amorphous Al2O3 with 7.2 OH per nm², MoO2Cl2 adsorbed on a full inhibitor layer of methanesulfonic acid (bound by MeSO3H + OH* → CH3SO3* + H2O; 3.6 per nm²), less one molecule per cell,, 1.11 nm² cell, gas at 10 Pa by transition-state theory on HSE06-D3(BJ)//r2SCAN+rVV10 (remark: not checked against measurements; one patch of a glass that a learned potential made; the slab has a lower form; with estimated vibrations) => base-10 logarithm of the equilibrium fractional coverage of the intact adsorbate at 400 °C, without reactions -3.4
bare TiN(100), bis(ethylcyclopentadienyl)ruthenium adsorbed on a full inhibitor layer of pyrrole (bound by pyrrole → C4H4N* + ½ H2; 3.9 per nm²), less one molecule per cell,, 1.78 nm² cell, gas at 10 Pa by transition-state theory on optB88-vdW//r2SCAN+rVV10 (remark: not checked against measurements; the adsorbed precursor has a lower state, perhaps behind a barrier; the inhibitors move aside, over an unknown barrier; with estimated vibrations) => base-10 logarithm of the equilibrium fractional coverage of the intact adsorbate at 250 °C, without reactions -2.4
clean tungsten (110) surface, dicarbonyl(methylcyclopentadienyl)(nitrosyl)molybdenum adsorbed on a full inhibitor layer of acetylacetone (enol) (bound by Hacac → C5H7O2* + ½ H2; 2.7 per nm²), in-plane cell area 1.48 nm², pressure of the gas 10 Pa by transition-state theory on r2SCAN+rVV10 (remark: not checked against measurements; with estimated vibrations) => base-10 logarithm of the equilibrium fractional coverage of the intact adsorbate at 250 °C, without reactions -8.8
NH2/NH-terminated amorphous Si3N4 (4.3 NH2/nm², 4.3 NH/nm²), Mo(CO)6 adsorbed on a full inhibitor layer of methanesulfonic acid (bound by MeSO3H + NH2* → CH3SO3* + NH3; 3.4 per nm²), less one molecule per cell,, in-plane cell area 1.16 nm², pressure of the gas 10 Pa by transition-state theory on HSE06-D3(BJ)//r2SCAN+rVV10 (remark: not checked against measurements; one patch of a glass that a learned potential made; the slab has a lower form; with estimated vibrations) => base-10 logarithm of the equilibrium fractional coverage of the intact adsorbate at 250 °C, without reactions -5.9
bare Cu(111), MoCl5 adsorbed on a full inhibitor layer of 3-hexyne (bound by hexyne → C6H9* + ½ H2; 2.7 per nm²), 1.48 nm² cell, gas at 10 Pa by transition-state theory on rev-vdW-DF2//r2SCAN+rVV10 (remark: not checked against measurements; with estimated vibrations) => base-10 logarithm of the equilibrium fractional coverage of the intact adsorbate at 400 °C, without reactions -2.9
amorphous SiO2 with 4.1 OH per nm², bis(acetylacetonato)dicarbonylruthenium adsorbed on a full inhibitor layer of acetic acid (bound by AcOH + OH* → C2H3O2* + H2O; 3.4 per nm²), 1.45 nm² cell, gas at 10 Pa by transition-state theory on optB88-vdW//r2SCAN+rVV10 (remark: not checked against measurements; crowded by its periodic images; one patch of a glass that a learned potential made; the slab has a lower form; with estimated vibrations) => base-10 logarithm of the equilibrium fractional coverage of the intact adsorbate at 250 °C, without reactions -2.2
amorphous HfO2 with 6.7 OH/nm², tetrakis(dimethylamido)hafnium adsorbed on a full inhibitor layer of chlorotrimethylsilane (bound by SiMe3Cl + H* → SiC3H9* + HCl; 2.5 per nm²), less one molecule per cell,, in-plane cell area 1.19 nm², pressure of the gas 10 Pa by transition-state theory on HSE06-D3(BJ)//r2SCAN+rVV10 (remark: not checked against measurements; one patch of a glass that a learned potential made; with estimated vibrations) => base-10 logarithm of the equilibrium fractional coverage of the intact adsorbate at 250 °C, without reactions -3.7
clean ruthenium (0001) surface, bis(ethylcyclopentadienyl)ruthenium adsorbed on a full inhibitor layer of benzotriazole (bound by benzotriazole → C6H5N3*; 1.9 per nm²), less one molecule per cell,, in-plane cell area 1.57 nm², pressure of the gas 10 Pa by transition-state theory on r2SCAN+rVV10 (remark: not checked against measurements; with estimated vibrations) => base-10 logarithm of the equilibrium fractional coverage of the intact adsorbate at 250 °C, without reactions 0.0
clean cobalt (0001) surface, bis(ethylcyclopentadienyl)ruthenium adsorbed on a full inhibitor layer of acetylacetone (enol) (bound by Hacac → C5H7O2* + ½ H2; 2.7 per nm²), less one molecule per cell,, in-plane cell area 1.47 nm², pressure of the gas 10 Pa by transition-state theory on r2SCAN+rVV10 (remark: not checked against measurements; with estimated vibrations) => base-10 logarithm of the equilibrium fractional coverage of the intact adsorbate at 250 °C, without reactions -5.5
amorphous Ta2O5 with 4.7 OH/nm², H2O adsorbed on a full inhibitor layer of (dimethylamino)trimethylsilane (bound by SiMe3(NMe2) + H* → SiC3H9* + C2H7N; 3.9 per nm²), in-plane cell area 1.27 nm², pressure of the gas 10 Pa by transition-state theory on r2SCAN+rVV10 (remark: this method missed its lab check on layers' densities and losses; one patch of a glass that a learned potential made; the slab has a lower form) => base-10 logarithm of the equilibrium fractional coverage of the intact adsorbate at 250 °C, without reactions -5.2
clean molybdenum (110) surface, tetrakis(dimethylamido)hafnium adsorbed on a full inhibitor layer of trimethoxy(propyl)silane (bound by Si(nPr)(OMe)3 → SiC5H13O2* + CH2O* + ½ H2; 2.0 per nm²), less one molecule per cell,, in-plane cell area 1.54 nm², pressure of the gas 10 Pa by transition-state theory on optB88-vdW//r2SCAN+rVV10 (remark: not checked against measurements; with estimated vibrations) => base-10 logarithm of the equilibrium fractional coverage of the intact adsorbate at 250 °C, without reactions -9.5
amorphous WO3 with an OH density of 4.1 nm⁻², as a model of native W oxide, MoO2Cl2 adsorbed on a full inhibitor layer of (dimethylamino)trimethylsilane (bound by SiMe3(NMe2) + H* → SiC3H9* + C2H7N; 2.7 per nm²), in-plane cell area 1.46 nm², pressure of the gas 10 Pa by transition-state theory on rev-vdW-DF2//r2SCAN+rVV10 (remark: not checked against measurements; one patch of a glass that a learned potential made; with estimated vibrations) => base-10 logarithm of the equilibrium fractional coverage of the intact adsorbate at 400 °C, without reactions -10.8
amorphous TiO2 with 4.1 OH per nm², MoCl5 adsorbed on a full inhibitor layer of acetic acid (bound by AcOH + OH* → C2H3O2* + H2O; 4.1 per nm²), 1.46 nm² cell, gas at 10 Pa by transition-state theory on r2SCAN+rVV10 (remark: not checked against measurements; one patch of a glass that a learned potential made; with estimated vibrations) => base-10 logarithm of the equilibrium fractional coverage of the intact adsorbate at 400 °C, without reactions -6.7
hydroxylated monoclinic ZrO2(-111) facet bearing 4.5 bridging OH groups per square nanometer, H2O adsorbed on a full inhibitor layer of (dimethylamino)trimethylsilane (bound by SiMe3(NMe2) + H* → SiC3H9* + C2H7N; 3.0 per nm²), in-plane cell area 1.33 nm², pressure of the gas 10 Pa by transition-state theory on ωB97M-V//r2SCAN+rVV10 (remark: r2SCAN+rVV10 missed its lab check on layers' densities and losses) => base-10 logarithm of the equilibrium fractional coverage of the intact adsorbate at 250 °C, without reactions -3.9
clean platinum (111) surface, ethanol adsorbed, in-plane cell area 1.07 nm², pressure of the gas 10 Pa by transition-state theory on rev-vdW-DF2//r2SCAN+rVV10 (remark: this method missed its lab check on desorption; its electronic state is in doubt) => base-10 logarithm of the equilibrium fractional coverage of the intact adsorbate at 250 °C, without reactions -6.6